DFT results

crystal  space group  system  functional  RPA-corrected platinum vacancy formation energy [eV]
NiAs-type PtSn  -  neutral missing Pt atom  r²SCAN with the RPA's correction  1.67
L12 Pt$_{3}$Ag  Pm$\bar{3}$m, cubic  neutral missing Pt atom  r²SCAN with the RPA's correction  1.27
cubic Pt$_{6}$ZnSb  Fm$\bar{3}$m, cubic  neutral missing Pt atom  r²SCAN with the RPA's correction  0.95
hexagonal PtTl  P6$_{3}$/mmc, hexagonal  neutral missing Pt atom  r²SCAN with the RPA's correction  0.85
NiAs-type PtSb  P6$_{3}$/mmc, hexagonal  neutral missing Pt atom  r²SCAN with the RPA's correction  0.79